Computed values

Task: estimate the N12 result for the tetragonal V2WSi2(100) surface [P4/mbm] (9.7 Å thin film).
Answer: DOS near E_F (about ±0.2 eV) 0.782 states/eV per atom